{"formula": "baddeleyite (ZrO2)", "case": "chlorine-aluminum pair (Cl_{O}–Al_{Zr}), charge -1, spin 1/2, on the O site with 3 Zr at a mean 2.09 Å, about C1 symmetry, nucleus: Al with 5 O at 1.82 to 2.03 Å and 1 Cl at 2.33 Å, part of the defect, 4.64 Å from the atom with the most spin", "xc": "HSE06 hybrid DFT", "remark": "the isotropic part lacks core polarization", "principal ²⁷Al hyperfine value (smallest in size) [MHz]": -0.14, "principal ²⁷Al hyperfine value (middle in size) [MHz]": -0.33, "principal ²⁷Al hyperfine value (largest in size) [MHz]": -0.41}
{"formula": "AlN", "case": "hafnium-hafnium pair (Hf_{Al}–Hf_{Al}), charge -1, spin 1/2, about Cs symmetry, nucleus: Al with 4 N at 1.86 to 1.90 Å, 3.3 Å from the atom with the most spin, mean of 2 alike", "xc": "HSE06 hybrid DFT", "remark": "the isotropic part lacks core polarization", "principal ²⁷Al hyperfine value (smallest in size) [MHz]": 15.7, "principal ²⁷Al hyperfine value (middle in size) [MHz]": 15.9, "principal ²⁷Al hyperfine value (largest in size) [MHz]": 19.7}
{"formula": "HfZrO4", "sg": "No. 7", "case": "hydrogen-aluminum pair (H_{i}–Al_{Zr}), polar orthorhombic phase, Hf and Zr in alternate (001) planes, charge +1, spin 1/2, about C1 symmetry, nucleus: Al with 5 O at 1.85 to 1.97 Å and 1 H at 2.13 Å, part of the defect, 2.52 Å from the atom with the most spin", "xc": "HSE06 hybrid DFT", "remark": "a lower, rearranged state exists; the isotropic part lacks core polarization", "principal ²⁷Al hyperfine value (smallest in size) [MHz]": -5.84, "principal ²⁷Al hyperfine value (middle in size) [MHz]": -7.98, "principal ²⁷Al hyperfine value (largest in size) [MHz]": -8.02}
{"formula": "alpha-Al2O3", "sg": "No. 167", "case": "tantalum-for-aluminum substitution, charge 0, spin 1, about C3 symmetry, nucleus: Al with 6 O at 1.81 to 1.99 Å, 3.25 Å from the atom with the most spin, mean of 3 alike", "xc": "HSE06 hybrid DFT", "remark": "the isotropic part lacks core polarization", "principal ²⁷Al hyperfine value (smallest in size) [MHz]": 8.15, "principal ²⁷Al hyperfine value (middle in size) [MHz]": 8.70, "principal ²⁷Al hyperfine value (largest in size) [MHz]": 10.4}
{"formula": "baddeleyite-type HfO2", "case": "tantalum-aluminum pair (Ta_{Hf}–Al_{Hf}), charge -1, spin 1/2, about C1 symmetry, nucleus: Al with 6 O at 1.85 to 2.10 Å, part of the defect, 3.76 Å from the atom with the most spin", "xc": "HSE06 hybrid DFT", "remark": "the isotropic part lacks core polarization", "principal ²⁷Al hyperfine value (smallest in size) [MHz]": 3.28, "principal ²⁷Al hyperfine value (middle in size) [MHz]": 3.34, "principal ²⁷Al hyperfine value (largest in size) [MHz]": 4.75}
{"formula": "quartz-type GeO2", "case": "aluminum-aluminum pair (Al_{Ge}–Al_{Ge}), charge -1, spin 1/2, about C1 symmetry, nucleus: Al with 4 O at 1.72 to 1.83 Å, part of the defect, 1.83 Å from the atom with the most spin, mean of 2 alike", "xc": "HSE06 hybrid DFT", "remark": "the isotropic part lacks core polarization", "principal ²⁷Al hyperfine value (smallest in size) [MHz]": -22.4, "principal ²⁷Al hyperfine value (middle in size) [MHz]": -26.0, "principal ²⁷Al hyperfine value (largest in size) [MHz]": -26.3}